Calculated properties

yttrium tin silicide (YSnSi) (Cmcm, #63) was studied in r2SCAN, where its CIE 1976 lightness equals 77, its a* coordinate in CIELAB color space equals -1, its CIELAB b* (+ yellow, − blue) equals 3 and its C* equals 4.

Within r2SCAN, Pd3Zn2Al (Cmmm) is found to have a CIE 1976 lightness of 81, an a* coordinate in CIELAB color space of 7, a CIELAB b* (+ yellow, − blue) of 20 and a C* of 21.